Computed values

[RPBE//rev-vdW-DF2] elementary step cyclo[C(CHCH3)CHCHCHCHCH]* + O* -> cyclo[C(CHCH2)CHCHCHCHCH]* + OH* on the Mo(321) surface: activation barrier from the separately adsorbed reactants = 1.27 eV